Formula  Symmetry  System  Method  Remark  Result
orthorhombic SrCuMnSe3  Cmcm  neutral V_Se (3-fold site), 36-atom cell, from the pure elements  r2SCAN meta-GGA  -  formation energy 0.96 eV
tetragonal PdNi4  I4/mmm  (1 1 0)-oriented surface, 9.0 Å film  r2SCAN meta-GGA  -  work function 4.86 eV
CoPt4Zn  P4/mmm  (110) surface, 3.9 Å film  r2SCAN meta-GGA  -  work function 5.29 eV
trigonal CoAuIn3  P3m1  -  HISS  -  calculated band gap 0.00 eV
tetragonal CdZnSnSe4  I-4  Nb_Sn, 1 in 5  DFT (PBEsol)  doubtful: the moment doesn't fit the electron count, so bands are partly filled on this k-mesh  net spin moment of the cell 0.750 μB; largest spin moment on one atom 0.394 μB
tetragonal ordered Zr3In0.5Al0.5  P4/mmm  -  r2SCAN meta-GGA  -  density of states within about 0.4 eV of the Fermi level 0.861 states/eV per atom
cubic Mg3Gd  Fm-3m  -  MS0  not the ground state  density of states within about 0.4 eV of the Fermi level 0.464 states/eV per atom; spin polarisation near the Fermi level 5.71 %; largest spin moment on one atom 7.053 μB
monoclinic K2CdPbO4  P2/m  neutral V_K (site 1 of 2), 32-atom cell  r2SCAN meta-GGA  -  net spin moment of the cell 1 μB; largest spin moment on one atom 0.163 μB
monoclinic Sc6S5  C2/m  -  PET-OMat-S (machine-learned potential)  -  volume 18.8 Å³ per atom
tetragonal Li2LaAlO4  I-42m  Zn_Li, 1 in 8  r2SCAN meta-GGA  -  lattice constant a 5.225 Å; lattice constant c 6.734 Å; mean distance from the doped site to its 4 nearest neighbours 2.123 Å; change in volume per atom 2.268 %
tetragonal Ca5Zn4Ga  P4/mmm  (1 0 1)-oriented surface, 10.6 Å film  DFT (PBEsol)  -  surface energy 0.92 J/m²
tetragonal Zr4N3  I4/mmm  -  PET-OMat-S (machine-learned potential)  -  volume 13.9 Å³ per atom